Ba2TiTe4 (P21/m, no. 11)
functional: r²SCAN+rVV10 shifted to the HSE06 gap
RI (long-wavelength limit): 2.73
ε_inf: 7.44
refractive index n (λ = 589 nm): 3.55
birefringence in the long-wavelength limit: 0.086
optical birefringence at 589 nm: 0.535
threshold energy for direct absorption of 1 per micrometer: 1.95 eV

C36H34CoN2O6 (P-1, no. 2)
functional: r²SCAN+rVV10 shifted to the HSE06 gap
RI (long-wavelength limit): 1.79
ε_inf: 3.19
refractive index n (λ = 589 nm): 1.86
birefringence in the long-wavelength limit: 0.302
optical birefringence at 589 nm: 0.405
Abbe number: 12

FrK2Au3Sb2 (R-3m, no. 166)
functional: r²SCAN+rVV10 shifted to the HSE06 gap
RI (long-wavelength limit): 3.10
ε_inf: 9.61
refractive index n (λ = 589 nm): 4.48
birefringence in the long-wavelength limit: 0.016
optical birefringence at 589 nm: 0.232
threshold energy for direct absorption of 1 per micrometer: 1.53 eV

Rb2HgCl4 (P21/m, no. 11)
functional: r²SCAN+rVV10 shifted to the HSE06 gap
RI (long-wavelength limit): 1.69
ε_inf: 2.87
refractive index n (λ = 589 nm): 1.73
birefringence in the long-wavelength limit: 0.037
optical birefringence at 589 nm: 0.038
Abbe number: 28